DFT results

Formula  Space group  Theory  Remark  Net magnetic moment [μB per atom]  lab value
SrC3 (strontium carbide)  P-1, #2  r²SCAN+rVV10  -  0.00  -
Co2Au2O5 (cobalt gold oxide)  P-1, #2  r²SCAN+U  -  0.00  -
V5Mn2Zn3  Pmm2  DFT (r2SCAN)  the magnetic order is undecided  0.04  -
Hf6MnTe2 (hafnium manganese telluride)  P-62m, #189  DFT (r2SCAN)  -  0.24  -
famatinite (Cu3SbS4)  -  r²SCAN+rVV10  -  0.00  -
Cr3O4 (chromium oxide)  I4_1/amd, #141  r²SCANh  the magnetic order is undecided  0.00  -
B4 Be4 H21 Li1  I4, #79  DFT (r2SCAN)  -  0.00  -
CrPt5Ge6 (chromium platinum germanide)  P2_1/m, #11  DFT (r2SCAN)  -  0.00  -
Cs2AgSbCl6 double perovskite  -  HSEsol  -  0.00  -
MnFe2O4 (manganese iron oxide)  R-3, #148  r²SCAN+U  -  0.00  MnFe2O4 (Fd-3m): saturation moment per atom 0.714 μB (extrapolated to 0 K)
CaFeRuO4  P63mc  r²SCAN+U  the magnetic order is undecided  0.00  -
Mn-Pd-Ga compound Mn2PdGa  P4/nmm, #129  DFT (r2SCAN)  -  0.00  -